First-principles data

crystal  case  theory  N↑ − N↓ summed over all Be atoms [electrons]  N↑ − N↓ summed over all C atoms [electrons]  N↑ − N↓ summed over all Mg atoms [electrons]
cubic diamond (C)  complex formed by a substitutional Be atom and a substitutional Mg atom, Q = -1, S = 1/2, point group ~Cs  DD-PBE0 on HSE06 geometries  0.00  0.95  0.05